Computed values

Within DFT-LDA, Mg2AgBr5 (space group Cmcm) is found to have a volume of 26.2 Å^3/atom.
Within DFT (PBEsol), GeSiO4 (space group #109) (-1.5% biaxial strain in the (001) plane) is found to have an E_strained − E_unstrained of 5.487 meV per atom and a mean in-plane stress (negative in compression) of -6.980 GPa.
Within DFT (PBEsol), Mn2CoPdNi2 (space group P4/mmm) (at 4 GPa) is found to have a net magnetization of 1.78 μ_B/atom.
VMoO2 (space group #166) was studied in PBEsol+DMFT, where its long-time d-shell moment in the paramagnet (maximum over sites) equals 0.523 μB, its largest instantaneous d-electron local moment equals 1.789 μB and its QP mass enhancement equals 1.559.
Within MS-B86bl, BaNdV2O5 (space group #123) (remark: doubtful) is found to have a near-Fermi-level density of states (DOS, window half-width ≈ 0.2 eV) of 0.873 states/eV per atom and a degree of spin polarisation around EF of 85.01 %.
AgSe (space group #87) (+2.4% uniaxial strain along [001]) was studied in r2SCAN meta-GGA, where its volume equals 25.0 Å^3/atom.
Within EAM (force field), Cu2Al5 (space group I4/mmm) (-2.25% biaxial strain in the (100) plane) is found to have a volume of 14.0 Å^3/atom.
Hf2Ir2Co2InGa (space group P-4m2) (P-4m2 order with 100% unlike pairs) was studied in DFT (PBEsol), where its near-Fermi-level density of states (DOS, window half-width ≈ 0.4 eV) equals 0.465 states/eV per atom, its degree of spin polarisation around EF equals 22.56 % and its highest spin magnetic moment among all atomic sites equals 0.936 μB.
Cu2CrGeSe4 (space group #121) was studied in PBEsol+DMFT, where its long-time d-shell moment in the paramagnet (maximum over sites) equals 4.277 μB and its largest instantaneous d-electron local moment equals 4.371 μB.
Within HSE06+D3(BJ), C10H10Br2CdN6O2 (space group #2) (on the lattice of C10H10Cl2CdN6O2) (remark: doubtful) is found to have a CBM effective mass of 3.61 m_0.
1T-SiTe2 (space group P-3m1) was studied in rVV10, where its enthalpy of formation equals 0.13 eV per atom.
Within DFT (PBEsol), Ga2SbAs (space group #46) (remark: doubtful: a label or description may not fit the structure that was computed) is found to have an enthalpy of formation of -0.11 eV per atom.
Within LAK, Ni2AuSn (space group F-43m) (on the lattice of Ni2CuSn) is found to have a net magnetization of 0.00 μ_B/atom.
MnNi2Al4 (space group R-3m) was studied in SevenNet-0 (machine-learned potential), where its c44 equals 37.30 GPa, its ν (Hill average) equals 0.345, its longitudinal wave speed cL in a polycrystal equals 6.005 km/s, its transverse acoustic velocity vT in polycrystalline form equals 2.922 km/s and its Debye temperature derived from elastic moduli equals 411.0 K.
Within r2SCAN+D3(BJ), TaS2 (space group #166) (at 2 GPa) is found to have a reflectance at 589 nm of 40.23 %, a refractive index at 589 nm of 1.674, an optical extinction coefficient at a wavelength of 589 nm of 2.013, a refractive index at 193 nm of 2.777 and an optical extinction coefficient at a wavelength of 193 nm of 2.000.
Within DFT (PBEsol), TaZr2C2 (space group #194) is found to have a near-Fermi-level density of states (DOS, window half-width ≈ 0.2 eV) of 0.431 states/eV per atom.
Within r2SCAN meta-GGA, Y6As2SbBi3 (space group #12) (at 1 GPa) is found to have a longest Sb–X distance (X = first-shell neighbor) of 3.076 Å and a (V − V0)/V0 of -1.517 %.
Within MACE-MPA-0 (machine-learned potential), CrAu8 (space group #139) is found to have a frequency of the lowest Γ-point optical mode (negative values denote imaginary frequencies) of 58.48 cm⁻¹.
Within PET-MAD-S 1.6 (machine-learned potential), Fr2HfH6 (space group P-3m1) is found to have an enthalpy of formation of -0.12 eV per atom.
Within r2SCAN meta-GGA, CuPdN2 (space group I-42d) is found to have a volume of 11.8 Å^3/atom.
Within r2SCAN+D3(BJ), 1T-NbS2 (space group P-3m1) (+2.4% uniaxial strain along [1-100]) is found to have a near-Fermi-level density of states (DOS, window half-width ≈ 0.2 eV) of 0.619 states/eV per atom, an avg. Fermi velocity vF of 4.454 10⁵ m/s, an E_strained − E_unstrained of 4.646 meV per atom and a uniaxial tensile stress (negative in compression) of 3.382 GPa.
Within DFT-LDA, BaTaO3 (space group #221) (remark: doubtful: it includes the strain energy of another functional's geometry) is found to have an enthalpy of formation of -3.45 eV per atom.
Within DFT (PBEsol), Ta2O5 (space group #12) is found to have a median photon energy of the optical transitions of 7.035 eV.
Within PBEsol0, KCrTeO6 (space group #149) (at 5 GPa) is found to have a calculated VBM–CBM gap of 3.14 eV.